Calculated properties

Formula & System & Functional & Remark & Result \\
\hline
gallium nitride (GaN) & boron substituting for gallium paired with lithium substituting for gallium (B_Ga–Li_Ga), charge -1, spin 1/2, about C1 symmetry, nucleus: N with 1 B at 1.65 Å and 3 Ga at 2.00 to 2.01 Å, 2.51 Å from the atom with the most spin & r²SCAN on HSE06 geometries & - & e²Qq/h (¹⁴N) 0.89 MHz; N↑ − N↓ in the atom's Voronoi cell 0.083 electrons \\
amorphous gallium-zinc oxide (5:1 Ga:Zn) & O atom (bonded to 2 Ga and 1 Zn; 3.24 Å from the defect) at an O vacancy with one H 2.8 Å away (charge -1; as H on metal; the missing O was bonded to 3 Ga; the metals nearest to the vacant site are Ga at 1.5 Å, Ga at 1.6 Å, Ga at 2.3 Å, Ga at 2.9 Å and Ga at 3.1 Å) & DFT (r2SCAN) & not checked against measurements; a learned potential made the glass; metals trap two of the electrons; without the cell's charged background, about 0.2 eV higher per unit of positive charge; with the core hole its sign may differ & O 1s BE shift (initial state only) vs. mean O BE of the defect-free film -0.63 eV; change in the atom's initial-state O 1s binding energy on introducing the defect -0.08 eV \\